When trigonal SbBP2 [P3m1] (at 4.5 GPa) is calculated with DFT (LDA), the density of electronic states g(E) within roughly 0.4 eV on either side of the Fermi level is 0.296 states/eV per atom.

When monoclinic LiAgMn2F6 [P2_1/m] is calculated with PBE+U, the enthalpy of formation is -2.63 eV per atom.

In the lab, unstrained PbBi4Te7 (P-3m1) shows a band gap of 0.2 eV. When kochkarite (PbBi4Te7) (+2.4% uniaxial strain along [11-20], other dimensions held) is calculated with revPBE+D3, the calculated minimum direct energy gap is 0.294 eV.

When Ga4P2AsSb [Pm] is calculated with DFT-r2SCAN, the enthalpy of formation is -0.37 eV per atom.

When orthorhombic Ba3Ti2SnO9 [Cmmm] is calculated with SevenNet-l3i5 (machine-learned potential), the mean atomic volume is 13.6 Å3/atom.

When CuIn2SnO6 [P-6m2] (at 20 GPa) is calculated with PET-OMat-S (machine-learned potential), the mean atomic volume is 11.6 Å3/atom.

When orthorhombic InGa3Sb4 [Pmm2] is calculated with PET-OMAD-S (machine-learned potential), the bulk modulus B is 46 GPa.

When tetragonal SmSbTe [P4/nmm] (+3% biaxial strain in the (110) plane) is calculated with DFT-PBE, the strain perpendicular to the (110) plane is -0.878 %.